Simulation summary

We ran DFT-LDA on MnNi5 (space group Cmmm) (remark: doubtful: it includes the strain energy of another functional's geometry) and found that its formation energy per atom is 0.02 eV atom⁻¹.